Tetrakis(dimethylamido)hafnium adsorbed on a full inhibitor layer of dichlorodimethylsilane (bound by SiMe2Cl2 + H* → SiC2H6Cl* + HCl; 3.3 per nm²) on amorphous HfO2 with 6.7 OH per nm² (1.19 nm² cell, gas at 10 Pa) was studied in transition-state theory on optB88-vdW//r2SCAN+rVV10 (remark: not checked against measurements; one patch of a glass that a learned potential made; with estimated vibrations), where its log10 of the equilibrium fractional coverage of the molecular (non-dissociated) precursor state at 250 °C, ignoring its reactions equals -6.6.
Within transition-state theory on ωB97M-V//r2SCAN+rVV10, hydridodimethylaluminium adsorbed on a full inhibitor layer of (dimethylamino)trimethylsilane (bound by SiMe3(NMe2) + H* → SiC3H9* + C2H7N; 2.8 per nm²), less one molecule per cell, on amorphous SiO2 with 4.1 OH/nm² (A = 1.45 nm², P = 10 Pa) (remark: not checked against measurements; one patch of a glass that a learned potential made; the slab has a lower form; with estimated vibrations) is found to have a log10 of the equilibrium fractional coverage of the molecular (non-dissociated) precursor state at 250 °C, ignoring its reactions of -5.5.
(tert-butylimido)tris(dimethylamido)tantalum adsorbed on a full inhibitor layer of butanethiol (bound by BuSH → C4H9S* + ½ H2; 6.1 per nm²), less one molecule per cell, on bare W(110) (1.48 nm² cell, gas at 10 Pa) was studied in transition-state theory on r2SCAN+rVV10 (remark: not checked against measurements; the reference layer relaxed to a lower form; with estimated vibrations), where its log10 of the equilibrium fractional coverage of the molecular (non-dissociated) precursor state at 250 °C, ignoring its reactions equals -9.6.
Within transition-state theory on r2SCAN+rVV10, MoO2Cl2 adsorbed on a full inhibitor layer of p-toluidine (bound by toluidine → C7H8N* + ½ H2; 5.6 per nm²), less one molecule per cell, on clean (100) surface of TiN (A = 1.78 nm², P = 10 Pa) (remark: not checked against measurements; it binds more strongly between the inhibitors; with estimated vibrations) is found to have a log10 of the equilibrium fractional coverage of the molecular (non-dissociated) precursor state at 400 °C, ignoring its reactions of -9.0.